DFT results

We ran MACE-MPA-0 (machine-learned potential) on rhombohedral Sn2Ge7Si (R3m) and found that its bulk modulus is 63 GPa.
We ran PBE+D3(BJ) on trigonal BiTaS2Se2 (P3m1) and found that its bulk modulus is 40 GPa.
When La2Cl3Br3 (P-6) is calculated with PBEsol, the bulk modulus is 34 GPa.
When cubic LiCaIn2 intermetallic (F-43m) is calculated with PET-MAD-S 1.6 (machine-learned potential), the bulk modulus is 37 GPa.
When tetragonal Ni3Ag4 intermetallic (I4/mmm) is calculated with EAM (force field), the bulk modulus is 112 GPa.
We ran MEAM (force field) on cubic NiCo3 intermetallic (Pm-3m) and found that its bulk modulus is 211 GPa.
We ran PET-OMAD-S (machine-learned potential) on trigonal Sn3Si5 (tin silicide) (P3m1) and found that its bulk modulus is 63 GPa.
When In3PAsSb (Pm) is calculated with MACE-MPA-0 (machine-learned potential), the bulk modulus is 50 GPa.